Calculated properties

r²SCAN+rVV10//rev-vdW-DF2 run on Mo(CO)2 on the Mo/Si-terminated (110) surface of tetragonal MoSi2 (remark: the same calculation in rev-vdW-DF2 missed its lab check) finished: reaction energy to form it from solid molybdenum and gaseous CH4, H2O and H2 = 3.44 eV
transition-state theory on rev-vdW-DF2//r²SCAN+rVV10 (no better than guessing on published processes) run on bare C54-TiSi2(001) versus amorphous SiO2 with 4.1 OH per nm², initial uptake of MoCl5 after the inhibitor pyridine (100 Pa; a full layer wherever it stays), precursor at 10 Pa (remark: this method missed its lab check on sticking probabilities; first steps on ideal surfaces, not a film's selectivity; one patch of a glass that a learned potential made; the slab has a lower form; this approach missed its lab check on selectivity; uptake on SiO2 may be too low; uptake on TiSi2(001) is rough) finished: base-10 logarithm of the TiSi2(001)-to-SiO2 uptake rate ratio at 250 °C = 2.0
r²SCAN+rVV10 run on bare Ru(0001) slab, reaction Hf(NMe2)4 → Hf(NMe2)3* + NMe2* (Hf(NMe2)4 = tetrakis(dimethylamido)hafnium) at a full inhibitor layer of iodoethane (bound by EtI → C2H4* + I* + ½ H2; 2.5 per nm²), less one molecule per cell,, 1.57 nm² supercell (remark: not checked against measurements; the inhibitors move aside, over an unknown barrier) finished: ΔE‡ relative to the separated reactants = -0.71 eV, barrier height measured from the adsorbed state = 0.57 eV, transition-state energy difference between the inhibited and uninhibited surfaces (inhibited − uninhibited, each at its best site) = 2.48 eV, ΔE, separated reactants → adsorbed products = -1.20 eV
r²SCAN + one-dimensional multiphonon theory with HSE06 coupling run on α-Al2O3 [R-3c], Ru on Al's site, net spin 1 μB at charge -2 and 2 μB at charge -3, in a metastable form at charge -2 (remark: one charge is never the lowest (negative U); the carrier changes its orbital on the way; other routes probably dominate; such values missed their lab check badly, and real capture can be far faster) finished: direct multiphonon electron capture cross-section at 300 K, charge state -2 = 1.9e-24 cm²
ωB97M-V//ωB97X-D3(BJ) run on gas-phase dissociative ionization e⁻ + AsH2(SiMe3) → AsH(SiMe3) + H⁺ + 2 e⁻ (remark: not checked against measurements) finished: 0 K thermochemical threshold energy = 16.55 eV
r²SCAN with HSE06 band edges run on tetragonal TiBaO3 [P4mm], Sn-for-Ba substitution (Sn_Ba) (remark: the perfect host is probably unstable at 0 K; a further charge may be stable) finished: highest stable charge state = 2 e, lowest thermodynamically stable charge state = 0.00 e
r²SCAN run on C-doped tetragonal HfO2 (P42/nmc) with 3.12% of the cation sites substituted, stress-free, Hf31CO64 SQS supercell, one configuration (remark: not checked against measurements; the tetragonal cell is distorted, and is tetragonal only on average) finished: mean electronic dielectric constant = 4.62
LAK on r²SCAN geometries run on amorphous In-Ga-Zn oxide (In:Ga:Zn = 5:1:3), O atom (bonded to 3 In and 1 Zn at 1.96 to 2.28 Å), defect-free, quenched sample 1 (remark: such values missed their lab check; a learned potential made the glass) finished: NQCC C_Q for ¹⁷O = -2.01 MHz
rev-vdW-DF2//r²SCAN+rVV10 run on fluorinated β-Ga2O3(010), with 11.6 F per nm², reaction Ga(SCH3)2* + F* → Ga vacancy + GaF(SCH3)2(g) at a top Ga atom (originally bonded to 3 F and 2 O), 1.37 nm² cell (remark: not checked against measurements; a state may be metastable; the surface is metastable, as it has a lower form) finished: energy cost of releasing the etch product from the surface into the gas phase = 4.68 eV
r²SCAN run on Cu [Fm-3m], in uniaxial strain normal to (110), lateral lattice held (remark: not checked against measurements; approximate; only a few wavevectors were tested) finished: σ_true at first loss of stability (elastic instability) = 18.1 GPa, tensile engineering strain at first instability = 13.2 %
LAK on r²SCAN geometries run on Ge (Fd-3m) with Ga on 3.12% of the Ge sites (1.4×10²¹ cm⁻³), periodic array of neutral dopants, at the undoped r2SCAN lattice, no spin-orbit coupling, conduction band edge taken at L (remark: the same calculation in HSE06 missed its lab check) finished: rigid-band blue shift of the absorption edge of the undoped host at the same hole density = 0.877 eV, optical m* (undoped host, RBA, same hole density p) = 0.327 m_0, unscreened ħω_p (undoped host, rigid bands, same hole concentration) = 2.40 eV
ωB97M-V//ωB97X-D3(BJ) run on dissociation of gaseous ZnCl(OAc)⁻ into ZnCl and OAc⁻ (remark: not checked against measurements) finished: dissociation energy at 0 K = 2.01 eV
r²SCAN run on β-Si3N4 [P63/m], vacancy of N next to a vacancy of Si, in its lowest form at each charge (remark: not checked against measurements) finished: lowest principal value of the elastic dipole tensor for q = -3, EF = E_VBM (positive = expansive) = -11.3 eV, elastic dipole tensor, middle principal component, q = -3, EF at VBM, positive if the defect expands the lattice = 0.8 eV, largest principal value of the elastic dipole tensor in charge state -3 with the Fermi level at the VBM (positive for lattice expansion) = 6.7 eV
r²SCAN+rVV10 run on tetrakis(dimethylamino)hafnium (TDMAH) on clean rhodium (111), adsorbed without dissociation, 1.01/nm² finished: slab deformation energy = 0.62 eV, adsorbate distortion energy = 1.29 eV, interaction energy of the deformed adsorbate and surface = -5.96 eV, Ec^nl contribution to E_ads = -1.51 eV
LDA run on monoclinic Hf0.5Zr0.5O2, space group P21/c, with La on 6.25% and P on 6.25% of cation sites, stress-free, Hf14Zr14La2P2O64 SQS supercell, one configuration (remark: not checked against measurements) finished: mean electronic dielectric constant = 4.96
r²SCAN-D4//ωB97X-D3(BJ) run on gas-phase electron-impact dissociative ionization Mo(O)H + e⁻ → H⁺ + MoO + 2e⁻ (remark: not checked against measurements) finished: 0 K thermochemical threshold energy = 16.49 eV
scalar-relativistic MP2 run on scandium–titanium neutral-atom pair in isolation, collision: head-on, energy: CM frame, electronic state: lowest found (remark: not checked against measurements; far from CCSD(T), as second order isn't enough) finished: minimum internuclear distance at a collision energy of 1 eV = 1.631 Å, minimum internuclear distance at a collision energy of 3 eV = 1.551 Å, minimum internuclear distance at a collision energy of 10 eV = 1.383 Å
CCSD(T)//ωB97X-D3(BJ) run on gas-phase dissociative electron attachment e⁻ + CF3CF=CH2 → CF3⁻ + CH2=CF, parent molecule: 2,3,3,3-tetrafluoropropene (remark: not checked against measurements) finished: 0 K thermochemical threshold energy = 2.84 eV
ωB97M-V without VV10//ωB97X-D3(BJ) run on gaseous GeH2(NMe3), name: dihydrido(trimethylamine)germanium (remark: not checked against measurements) finished: orientationally averaged static electronic polarizability = 13.3 Å³
GGA-PBEsol run on polar o-Hf0.5Zr0.5O2 with 6.25% of the cations replaced by Mg and 3.12% of the O sites left vacant as compensation, single-domain (001) epitaxial film at +2% in-plane biaxial strain, single Hf15Zr15Mg2O62 SQS, 1 ∥ long axis, 3 ∥ polarization defined relative to the fluorite phase (remark: not checked against measurements) finished: effective piezoelectric coefficient d33,f of a clamped film along the film normal = -4.02 pm/V
scalar-relativistic MP2 run on an isolated pair of neutral O and Sb atoms, lowest electronic state found, relative to the separate atoms (remark: not checked against measurements) finished: interatomic potential at 0.2 Å = 7607.1 eV, interatomic potential at 0.25 Å = 4693.5 eV, interatomic potential at 0.3 Å = 3082.4 eV, interatomic potential at 0.35 Å = 2142.5 eV, interatomic potential at 0.4 Å = 1548.4 eV, interatomic potential at 0.45 Å = 1134.0 eV
rev-vdW-DF2 run on Ni/Si-terminated NiSi(111) with B in a subsurface interstitial position, axes b < a < c, 1.3 B atoms/nm², most stable site up to 2.15 Å deep finished: perpendicular height of boron measured from the outermost atoms of the clean surface = -1.04 Å, minimum B–Si interatomic distance = 2.00 Å, minimum B–Ni interatomic distance = 2.06 Å, net Bader charge of B = -0.97 e
B2GP-PLYP-D3(BJ)//ωB97X-D3(BJ) run on gas-phase dissociation Te(iPr)Cl → TeCl + iPr (remark: not checked against measurements) finished: dissociation energy at 0 K = 2.10 eV
r²SCAN+rVV10 run on CH2-bridged OSG (SiCOH) with CH2 at 25% of the bridging sites (modeled as Si32C16O48H32), reaction Si-C + H2 → Si-H + H-C of one molecule with one Si-C bond, for one representative 1.86 Å Si–C bond, attacked Si coordinated by 2 O and 2 C, leaving C by 2 H and 2 Si, at 107°, 110° and 115° to the breaking bond (remark: barely checked against measurements; the glass is a bond-switching model; other bonds change too; probably about 0.2 eV too low, to judge by coupled cluster on molecules) finished: barrier height ΔE‡ relative to the infinitely separated molecule and glass = 2.92 eV, energy barrier relative to the most stable pre-reaction complex at the bond = 2.97 eV
GGA-PBEsol run on wurtzite Al0.75Sc0.25N with Mg on 2.08% of the cation sites and Hf on 2.08% of the cation sites, stress-free, one quasi-random Al34Sc12HfMgN48 cell, single domain (remark: the same calculation in r2SCAN+rVV10 missed its lab check) finished: piezoelectric strain constant d33 = 19.6 pm/V, piezoelectric strain constant d31 = -7.2 pm/V, piezoelectric strain constant d15 = -3.0 pm/V, effective piezoelectric coefficient d33,f of a clamped film along c = 11.04 pm/V
harmonic transition-state theory on rev-vdW-DF2 run on HCO_ads → CO_ads + H_ads on silicon-terminated NbSi2(10-12) (remark: this method missed its lab check on barriers; the surface itself rearranges) finished: log10(k1/s⁻¹), forward step, T = 200 °C = 3.4, log10(k1/s⁻¹), forward step, T = 300 °C = 5.2, log10(k1/s⁻¹), forward step, T = 400 °C = 6.4, lg(k_rev/s⁻¹) at 300 °C, site-normalised, unit coverages = 1.0
optB88-vdW//rev-vdW-DF2 run on bond scission in adsorbed TiCl2 yielding TiCl* + Cl* on the Si/Ti-terminated (131) plane of the C54 polymorph of TiSi2 (Miller indices for a < b < c) (remark: this method puts whole depositions too far uphill) finished: ΔE_rxn (species adsorbed separately) = 0.84 eV
r²SCAN-D4//ωB97X-D3(BJ) run on gaseous SiMe(NH2)3, name: triamino(methyl)silane (remark: not checked against measurements) finished: vertical ionisation energy (VIE) = 8.48 eV, adiabatic ionization energy = 8.05 eV
HSE run on 4H-SiC, B–B complex (B_C–B_C), 4H polytype, charge +1, spin 1/2, on the quasi-cubic site of C and the quasi-cubic site of C, about C1 symmetry, nucleus: B with 4 Si at 1.94 to 2.12 Å, part of the defect, 2.68 Å from the atom with the most spin (remark: probably depends on the cell's size) finished: e²qQ/h for ¹¹B = 2.90 MHz, ηQ = 0.41, N↑ − N↓ in the atom's Voronoi cell = 0.088 electrons, s-orbital spin population in the atom's PAW sphere = 0.003 electrons, p contribution to the site's PAW-sphere spin magnetisation = 0.051 electrons
rev-vdW-DF2//r²SCAN+rVV10 run on SiO2(101) surface (α-cristobalite) bearing 4.9 OH/nm² as single silanols, reaction O-SiMe3* + O → O-SiMe2(CH2)* + OH (hydrogen abstraction by a radical; following O-H* + SiMe3(NMe2) → O-SiMe3* + HNMe2; the grafted Si is bonded to one O of the surface), 1.63 nm² surface cell (remark: not checked against measurements) finished: E_ads before reaction (negative = bound) = -0.11 eV, reaction energy with both reactants and products at infinite separation = -0.14 eV, energy of reaction from isolated reactants to isolated products, at the best site identified = -0.22 eV
r²SCAN+rVV10 run on AlMe2Cl adsorbed on bare amorphous HfO2, adsorbed without dissociation, 0.84/nm² (remark: one small patch, and a learned potential made the glass) finished: slab deformation energy = 0.86 eV, adsorbate distortion energy = 1.11 eV, interaction energy of the deformed adsorbate and surface = -5.22 eV, Ec^nl contribution to E_ads = -0.38 eV
HSE run on C [Fd-3m], In on C's site, in its lowest form at each charge (remark: it may have changed its form) finished: change in defect formation energy at +1% strain under uniaxial stress along [110] for charge state +1, most favorable orientation, Fermi level at the VBM = -413 meV